Simulation summary

At the r2SCAN level, AgZn2GaO4 (C2) shows a strong-absorption edge at α = 10 × 10⁴ cm⁻¹ of 2.973 eV, an optical reflectivity at a wavelength of 589 nm of 12.73 %, a 589 nm refractive index of 2.056, a 589 nm extinction coefficient of 0.290, a 193 nm refractive index of 2.042 and a 193 nm extinction coefficient of 0.593.